Computed values

| Compound | Symmetry | Theory | Result |
|---|---|---|---|
| Zn2Ba2As2O | C2/m, no. 12 | r²SCAN | m*_h,b 0.26 mₑ; m_h* (8° from c*) 1.2 mₑ; effective hole mass along a direction 8° from the a axis 2.2 mₑ |
| CoLi2GeS4 | Pc, no. 7 | r²SCAN | effective mass of holes in a direction inclined at 20° to [101] 6.3 mₑ; m*_h,b 6.4 mₑ; effective mass of holes in a direction inclined at 12° to [10−1] 9.9 mₑ |
| perovskite CrErO3 | - | r2SCAN+U | m_h* (∥ a) 3.3 mₑ; hole eff. mass (c direction) 3.9 mₑ; m*_h,b 4.2 mₑ |
| NaLiNbCl6 | P-31c | r2SCAN+rVV10 | in-plane (ab) hole effective mass 4.2 mₑ; hole eff. mass (c direction) 5.5 mₑ |
| FeK2Cl2F2 | C2/m, no. 12 | r2SCAN+U | m*_h,b 9.5 mₑ |
| Np3MgNa4N8 | R-3m, no. 166 | r²SCAN | in-plane (ab) hole effective mass 16 mₑ; hole eff. mass (c direction) 23 mₑ |
| C12H28N6NiO6 | P-1, no. 2 | r2SCAN+rVV10 | effective hole mass along a direction 10° from the a axis 2.1 mₑ; m*_h,b 6.7 mₑ |
| PuPbK2S4 | P2/m, no. 10 | r2SCAN+rVV10 | effective hole mass along a direction 6° from the a axis 0.50 mₑ; m*_h,b 1.4 mₑ; m_h* (6° from c*) 4.2 mₑ |
| EuNaK2Cl6 | R-3m, no. 166 | r2SCAN+rVV10 | in-plane (ab) hole effective mass 3.7 mₑ; hole eff. mass (c direction) 6.5 mₑ |
| ZnCa2BaSe4 | Cmcm, no. 63 | r2SCAN+rVV10 | hole eff. mass (c direction) 0.37 mₑ; m_h* (∥ a) 1.6 mₑ; m*_h,b 1.7 mₑ |
| PuLa3O7 | Cmcm, no. 63 | r²SCAN | hole eff. mass (c direction) 3.5 mₑ; m*_h,b 7.1 mₑ; m_h* (∥ a) 14 mₑ |
| AlSc2Na3Se6 | C2/m, no. 12 | r²SCAN | m_h* (∥ a) 0.52 mₑ; m*_h,b 0.53 mₑ; out-of-plane hole effective mass (⊥ ab) 5.9 mₑ |
| K2Te2O5 | P21/c, no. 14 | r²SCAN | m*_h,b 2.0 mₑ; m_h* along [101] 2.2 mₑ; effective mass of holes in a direction inclined at 20° to [10−1] 4.2 mₑ |
| KC2N2I | C2/m, no. 12 | r2SCAN+rVV10 | m*_h,b 0.81 mₑ; effective hole mass along a direction 3° from the a axis 2.9 mₑ; m_h* (3° from c*) 36 mₑ |
| Sr2SiF8 | C2/m, no. 12 | r²SCAN | hole eff. mass (c direction) 1.3 mₑ |
| Hg2CaBaF8 | I-4m2, no. 119 | r²SCAN | in-plane (ab) hole effective mass 5.7 mₑ; hole eff. mass (c direction) 8.4 mₑ |
| Sc2UCa3As6 | C2/m, no. 12 | r²SCAN | m* of holes at 4° from the normal to (100) 1.4 mₑ; m*_h,b 1.8 mₑ; hole effective mass m_h* at 4° from [001] 1.8 mₑ |
| Mo8ZnO10 | I41, no. 80 | r2SCAN+U | in-plane (ab) hole effective mass 0.69 mₑ |
| PuTlBr4 | C2/m, no. 12 | r2SCAN+rVV10 | m*_h,b 22 mₑ |
| Sr6As3N | P21/c, no. 14 | r2SCAN+rVV10 | m_h* (2° from c*) 1.5 mₑ; m*_h,b 2.9 mₑ; effective hole mass along a direction 2° from the a axis 3.4 mₑ |
| Rb2TeF8 | Imm2, no. 44 | r²SCAN | hole eff. mass (c direction) 48 mₑ; m_h* (∥ a) 49 mₑ |
| KGaSi | P-6m2 | r²SCAN | in-plane (ab) hole effective mass 0.25 mₑ; hole eff. mass (c direction) 4.7 mₑ |
| Ca3Ag2Si4O14 | C2/c | r²SCAN | hole effective mass m_h* at 4° from [001] 5.9 mₑ; m* of holes at 4° from the normal to (100) 23 mₑ; m*_h,b 24 mₑ |
| Bi2AlSe2BrCl4 | P-1 | r2SCAN+rVV10 | m*_h,b 0.58 mₑ; m* of holes at 12° from the normal to (100) 0.74 mₑ |
| C16H14CoN8 | P21/c, no. 14 | r2SCAN+rVV10 | hole eff. mass (c direction) 1.1 mₑ |
| PtCs2F5 | P4/mmm, no. 123 | r²SCAN | hole eff. mass (c direction) 0.13 mₑ |
| Ag3IBr2 | Imm2, no. 44 | r2SCAN+rVV10 | m_h* (∥ a) 0.80 mₑ; hole eff. mass (c direction) 1.3 mₑ; m*_h,b 1.8 mₑ |
| TiHfO4 | I-4m2, no. 119 | r²SCAN | in-plane (ab) hole effective mass 2.9 mₑ; hole eff. mass (c direction) 3.9 mₑ |
| C14H12N2O3S | P-1, no. 2 | r2SCAN+rVV10 | effective hole mass along a direction 3° from the a axis 2.0 mₑ; hole effective mass m_h* at 13° from [001] 3.9 mₑ |
| PdK3HS2O6Cl2 | Cmc21, no. 36 | r²SCAN | hole eff. mass (c direction) 6.0 mₑ |
| Pt2NiLiO6 | C2/m, no. 12 | r2SCAN+U | effective hole mass along a direction 4° from the a axis 2.0 mₑ; m*_h,b 4.8 mₑ; m_h* (4° from c*) 8.2 mₑ |
| LaBiGeO5 | Pbca | r²SCAN | m_h* (∥ a) 8.5 mₑ; hole eff. mass (c direction) 30 mₑ; m*_h,b 33 mₑ |